{"compound": "Ca2SnO4", "space_group": "Pbam", "method": "r2SCAN meta-GGA", "nearest neighbours (Sn–O) [Å]": 2.03, "nearest neighbours (Ca–O) [Å]": 2.35}
{"compound": "Cu₂ZnGeS₃Se", "space_group": "I4̄2m, No. 121", "system": "configurationally random alloy", "method": "r2SCAN meta-GGA", "mixing energy [meV/atom]": 5.8, "interaction parameter [eV per shared site]": 0.061, "density [g/cm³]": 4.74, "volume above Vegard's law [%]": -0.1}
{"compound": "Si (silicon)", "system": "Ga-Te pair (Ga_Si–Te_Si)", "method": "HSE06 hybrid DFT", "binding energy (positive if they attract) (Fermi level at the valence band's top) [eV]": 1.31, "binding energy (positive if they attract) (Fermi level at mid-gap) [eV]": 1.31, "binding energy (positive if they attract) (Fermi level at the conduction band's bottom) [eV]": 0.84, "binding energy (positive if they attract) (between neutral defects) [eV]": 1.98}
{"compound": "Ba₂Ho(BO₃)₂Cl", "space_group": "P2₁/m, No. 11", "system": "Cl-site vacancy (V_Cl)", "method": "HSE06 hybrid DFT", "remark": "4f levels left out", "transition level above valence band (+1/0) [eV]": 4.19, "transition level below conduction band (+1/0) [eV]": 1.62, "transition level above valence band (0/-1) [eV]": 4.98, "transition level below conduction band (0/-1) [eV]": 0.84}
{"compound": "K₂SnSe₃ (010) surface", "space_group": "P1̄, No. 2", "system": "K-terminated, with Se beneath", "method": "r2SCAN+rVV10", "outer atoms move out from slab middle (K) [Å]": -0.35}
{"compound": "AlN", "space_group": "F-43m", "system": "self-trapped electron", "method": "r2SCAN meta-GGA", "remark": "no self-trapped carrier was found", "trapping energy [eV]": 0.00}
{"compound": "La₃In₅ (111) surface", "space_group": "Cmcm, No. 63", "system": "In-terminated, with In and La beneath", "method": "r2SCAN meta-GGA", "work function [eV]": 3.76}
{"compound": "Cr3Si", "space_group": "Pm-3n", "system": "(100) surface, ending in half a plane of Cr over Cr2Si", "method": "r2SCAN meta-GGA", "work function [eV]": 4.12, "experiment": "Cr3Si (phase not stated): work function 3.23 eV (1400 K, thermionic emission)"}